Calculations on wurtzite AlN with La on 16.7% of the cation sites, with the dopants filling whole columns along c (stress-free, Al40La8N48 cell) with r2SCAN+rVV10 yield a mean Bader charge of Al of 2.48 e, a mean Bader charge of La of 1.84 e and a mean Bader charge of N of -2.38 e.
Calculations on the gas-phase reaction AsMe2Ph → AsMe2 + Ph with r2SCAN-D4//PBE0-D3(BJ) (remark: not checked against measurements) yield a bond dissociation enthalpy at 298 K of 288.7 kJ/mol.
With r2SCAN meta-GGA, we obtain for Si-site Fe impurity at the Frank partial bounding an extrinsic stacking fault in elemental silicon (Si) (Fd-3m, no. 227) (Burgers vector 1/3⟨111⟩, line along ⟨110⟩, fault plane (111), core structure: 5/7 ring, with every atom fourfold, one defect per 15.4 Å of line) (remark: not checked against measurements) a transition level above the bulk valence band (+1/0, in the bulk) of 0.07 eV and a transition level above the bulk valence band (0/-1, in the bulk) of 0.34 eV.
Calculations on the reaction O-H* + Mo(NMe2)4 → O-Mo(NMe2)3* + HNMe2 (Mo(NMe2)4 = tetrakis(dimethylamido)molybdenum) on amorphous SiO2 surface with an OH density of 4.1 nm⁻² (A = 1.45 nm² per cell) with rev-vdW-DF2//r2SCAN+rVV10 (remark: not checked against measurements; one patch of a glass that a learned potential made; the slab has a lower form) yield a reaction energy (from the separated reactants to the separated products) of -1.06 eV.